* Co-Pt-Cu-Al compound CoPtCu3Al3 [P4mm], using the CoPtNi3Al3 cell parameters: r2SCAN meta-GGA elastic constant C13 202.0 GPa, elastic constant C33 233.0 GPa, elastic constant C44 150.4 GPa, largest spin moment on one atom 0.764 μB, Poisson's ratio (Hill average) 0.338, longitudinal speed of sound in a polycrystal 5.890 km/s
* rubidium indium bismuth iodide Rb2InBiI6 [R3]: GGA-PBEsol elastic constant C13 11.34 GPa, elastic constant C33 12.50 GPa, elastic constant C44 7.36 GPa, Poisson's ratio (Hill average) 0.357, longitudinal speed of sound in a polycrystal 2.039 km/s, transverse speed of sound in a polycrystal 0.961 km/s
* Eu-Ni-Ga compound EuNi2Ga [P63/mmc]: GGA-PBEsol elastic constant C13 28.66 GPa, elastic constant C33 91.97 GPa, elastic constant C44 22.46 GPa, largest spin moment on one atom 6.644 μB, Poisson's ratio (Hill average) 0.284, longitudinal speed of sound in a polycrystal 3.890 km/s
* BaTiP2 [R-3m]: GGA-PBEsol elastic constant C13 59.67 GPa, elastic constant C33 151.5 GPa, elastic constant C44 60.13 GPa, Poisson's ratio (Hill average) 0.276, longitudinal speed of sound in a polycrystal 5.245 km/s, transverse speed of sound in a polycrystal 2.915 km/s
* Cs2La2SSe3 [P3m1]: r2SCAN meta-GGA elastic constant C13 20.28 GPa, elastic constant C33 60.04 GPa, elastic constant C44 18.42 GPa, Poisson's ratio (Hill average) 0.265, longitudinal speed of sound in a polycrystal 3.557 km/s, transverse speed of sound in a polycrystal 2.013 km/s
* Fe-Rh-Zn-Pb compound FeRh4ZnPb2 [P4/mmm]: rVV10 elastic constant C13 129.9 GPa, elastic constant C33 180.3 GPa, elastic constant C44 47.09 GPa, largest spin moment on one atom 3.165 μB, magnetocrystalline anisotropy (positive for an easy axis) -0.123 meV/atom, magnetocrystalline anisotropy per volume (positive for an easy axis) -1.192 MJ/m³
* magnesium gallium bismuth oxide Mg2GaBiO6 [R3]: GGA-PBEsol elastic constant C13 93.14 GPa, elastic constant C33 248.2 GPa, elastic constant C44 77.19 GPa, Poisson's ratio (Hill average) 0.281, longitudinal speed of sound in a polycrystal 6.393 km/s, transverse speed of sound in a polycrystal 3.527 km/s
* copper zinc titanium sulfide Cu2ZnTiS4 [I-4]: optB88-vdW elastic constant C13 72.87 GPa, elastic constant C33 100.7 GPa, elastic constant C44 24.60 GPa, Poisson's ratio (Hill average) 0.388, longitudinal speed of sound in a polycrystal 5.202 km/s, transverse speed of sound in a polycrystal 2.225 km/s
* Fe3Se3S [R-3m]: GGA-PBEsol (remark: doubtful) elastic constant C13 79.33 GPa, elastic constant C33 98.99 GPa, elastic constant C44 27.48 GPa, largest spin moment on one atom 1.885 μB, Poisson's ratio (Hill average) 0.371, longitudinal speed of sound in a polycrystal 4.224 km/s
* Ta-Mn-Pd compound TaMnPd6 [P4/mmm]: GGA-PBEsol elastic constant C13 164.7 GPa, elastic constant C33 301.9 GPa, elastic constant C44 128.2 GPa, largest spin moment on one atom 4.053 μB, Poisson's ratio (Hill average) 0.300, longitudinal speed of sound in a polycrystal 5.194 km/s
* Ta-Cr-Ru compound Ta2CrRu [P4/mmm]: HISS elastic constant C13 140.1 GPa, elastic constant C33 546.1 GPa, elastic constant C44 110.7 GPa, Poisson's ratio (Hill average) 0.281, longitudinal speed of sound in a polycrystal 5.709 km/s, transverse speed of sound in a polycrystal 3.152 km/s
* barium bismuth iodide Ba2BiI [R-3m]: r2SCAN meta-GGA elastic constant C13 14.16 GPa, elastic constant C33 26.57 GPa, elastic constant C44 14.14 GPa, Poisson's ratio (Hill average) 0.255, longitudinal speed of sound in a polycrystal 2.621 km/s, transverse speed of sound in a polycrystal 1.502 km/s
* beryllium cadmium sulfide BeCd6S7 [R3]: GGA-PBEsol elastic constant C13 45.67 GPa, elastic constant C33 108.7 GPa, elastic constant C44 18.69 GPa, Poisson's ratio (Hill average) 0.353, longitudinal speed of sound in a polycrystal 4.464 km/s, transverse speed of sound in a polycrystal 2.129 km/s
* Fe-Ga compound Fe5Ga [P4/mmm], using the Fe5Si cell parameters: r2SCAN meta-GGA elastic constant C13 150.6 GPa, elastic constant C33 319.1 GPa, elastic constant C44 102.8 GPa, largest spin moment on one atom 2.785 μB, Poisson's ratio (Hill average) 0.335
* V-Ir compound V2Ir [I4/mmm]: GGA-PBEsol elastic constant C13 189.6 GPa, elastic constant C33 425.1 GPa, elastic constant C44 103.0 GPa, Poisson's ratio (Hill average) 0.338, longitudinal speed of sound in a polycrystal 5.650 km/s, transverse speed of sound in a polycrystal 2.792 km/s
* NaLiNb2S4 [P-3m1]: HSE06 hybrid DFT elastic constant C13 36.96 GPa, elastic constant C33 146.7 GPa, elastic constant C44 46.84 GPa, Poisson's ratio (Hill average) 0.224, longitudinal speed of sound in a polycrystal 6.208 km/s, transverse speed of sound in a polycrystal 3.701 km/s
* Co4Pt5Cd [P4/mmm]: DFT-LDA elastic constant C13 192.4 GPa, elastic constant C33 342.8 GPa, elastic constant C44 111.2 GPa, largest spin moment on one atom 1.799 μB, orbital moment of the most magnetic element 0.081 μB, Poisson's ratio (Hill average) 0.315
* Al7PSb6 [I-4m2]: GGA-PBEsol elastic constant C13 43.11 GPa, elastic constant C33 83.46 GPa, elastic constant C44 38.40 GPa, Poisson's ratio (Hill average) 0.274, Vickers hardness (empirical estimate) 4.592 GPa, longitudinal speed of sound in a polycrystal 4.907 km/s
* Fe-Pd-Cu compound FePd6Cu [P4/mmm]: DFT-LDA elastic constant C13 190.0 GPa, elastic constant C33 279.1 GPa, elastic constant C44 105.7 GPa, largest spin moment on one atom 3.163 μB, magnetocrystalline anisotropy (positive for an easy axis) -0.008 meV/atom, magnetocrystalline anisotropy per volume (positive for an easy axis) -0.097 MJ/m³
* Co4PtPd2Ni3 [P4mm]: GGA-PBEsol elastic constant C13 189.1 GPa, elastic constant C33 284.2 GPa, elastic constant C44 135.3 GPa, largest spin moment on one atom 1.865 μB, Poisson's ratio (Hill average) 0.311, longitudinal speed of sound in a polycrystal 5.611 km/s
* Gd3O2F4 [I4/mmm]: GGA-PBEsol elastic constant C13 83.67 GPa, elastic constant C33 227.0 GPa, elastic constant C44 63.18 GPa, largest spin moment on one atom 6.681 μB, Poisson's ratio (Hill average) 0.248, longitudinal speed of sound in a polycrystal 4.498 km/s
* K2GeI4 [I4/mmm]: r2SCAN meta-GGA elastic constant C13 6.83 GPa, elastic constant C33 28.77 GPa, elastic constant C44 3.35 GPa, Poisson's ratio (Hill average) 0.306, longitudinal speed of sound in a polycrystal 2.572 km/s, transverse speed of sound in a polycrystal 1.361 km/s
* MgMoN2 [R-3m], on the lattice of MgTiN2: r2SCAN meta-GGA elastic constant C13 163.4 GPa, elastic constant C33 463.7 GPa, elastic constant C44 153.5 GPa, Poisson's ratio (Hill average) 0.240, longitudinal speed of sound in a polycrystal 8.600 km/s, transverse speed of sound in a polycrystal 5.029 km/s
* Ca2CN2H2 [P-3m1], using the Sr2CN2H2 cell parameters: HSE06 hybrid DFT elastic constant C13 12.30 GPa, elastic constant C33 56.32 GPa, elastic constant C44 20.74 GPa, Poisson's ratio (Hill average) 0.183, longitudinal speed of sound in a polycrystal 5.383 km/s, transverse speed of sound in a polycrystal 3.353 km/s
* Zr-Co compound ZrCo7 [P-6m2], using the TiCo7 cell parameters: r2SCAN meta-GGA elastic constant C13 172.6 GPa, elastic constant C33 346.7 GPa, elastic constant C44 67.52 GPa, largest spin moment on one atom 1.873 μB, Poisson's ratio (Hill average) 0.449, longitudinal speed of sound in a polycrystal 5.438 km/s
* zirconium vanadium nickel germanide Zr2VNiGe2 [P-4m2]: DFT-LDA elastic constant C13 105.3 GPa, elastic constant C33 293.5 GPa, elastic constant C44 67.67 GPa, largest spin moment on one atom 0.311 μB, Poisson's ratio (Hill average) 0.300, longitudinal speed of sound in a polycrystal 5.895 km/s
* K2SrSb2O7 [I4/mmm]: GGA-PBEsol elastic constant C13 43.10 GPa, elastic constant C33 135.6 GPa, elastic constant C44 32.17 GPa, Poisson's ratio (Hill average) 0.258, longitudinal speed of sound in a polycrystal 5.750 km/s, transverse speed of sound in a polycrystal 3.285 km/s
* Cu2AuIn [P4/mmm]: r2SCAN meta-GGA elastic constant C13 119.5 GPa, elastic constant C33 144.8 GPa, elastic constant C44 57.72 GPa, Poisson's ratio (Hill average) 0.372, longitudinal speed of sound in a polycrystal 3.906 km/s, transverse speed of sound in a polycrystal 1.766 km/s
* In4Al3P6Sb [R3m], using the In4Ga3P6Sb cell parameters: GGA-PBEsol elastic constant C13 39.71 GPa, elastic constant C33 133.7 GPa, elastic constant C44 30.17 GPa, Poisson's ratio (Hill average) 0.288, longitudinal speed of sound in a polycrystal 5.301 km/s, transverse speed of sound in a polycrystal 2.893 km/s
* Sr2ZrO2Se2 [I4/mmm]: GGA-PBEsol elastic constant C13 25.59 GPa, elastic constant C33 106.1 GPa, elastic constant C44 31.67 GPa, median energy of the optical transitions 5.625 eV, Poisson's ratio (Hill average) 0.237, longitudinal speed of sound in a polycrystal 5.199 km/s
* Ni-Pt compound Ni7Pt2 [P-62m]: GGA-PBEsol elastic constant C13 144.6 GPa, elastic constant C33 389.7 GPa, elastic constant C44 27.47 GPa, largest spin moment on one atom 0.787 μB, Poisson's ratio (Hill average) 0.405, longitudinal speed of sound in a polycrystal 4.828 km/s
* BeGa2SiN4 [I-42m]: r2SCAN meta-GGA elastic constant C13 157.8 GPa, elastic constant C33 345.4 GPa, elastic constant C44 190.8 GPa, Poisson's ratio (Hill average) 0.232, longitudinal speed of sound in a polycrystal 9.018 km/s, transverse speed of sound in a polycrystal 5.327 km/s